Computed values

compound  symmetry  system  theory  result
Pt-Al compound Pt₂Al₃  #164  +1% [112̄0] uniaxial strain  DFT (PBEsol)  DOS near EF (about ±0.2 eV) 0.175 states/eV per atom; strain energy Es 0.875 meV atom⁻¹; stress along the uniaxial loading direction (positive for tension) 1.995 GPa
hafnium tin platinum selenide HfSnPtSe₆  #156  at the lattice parameters of HfSnPtS₆  r2SCAN+D3(BJ)  DOS near EF (about ±0.2 eV) 0.076 states/eV per atom
WTi2Ge3  Amm2  -  TASK  DOS near EF (about ±0.2 eV) 0.420 states/eV per atom
strontium yttrium selenide SrY₄Se₅  #166  strained +1.5% in shear between [0001] and [11̄00]  DFT (PBEsol)  DOS near EF (about ±0.2 eV) 0.387 states/eV per atom; strain energy Es 1.094 meV atom⁻¹; τ 0.966 GPa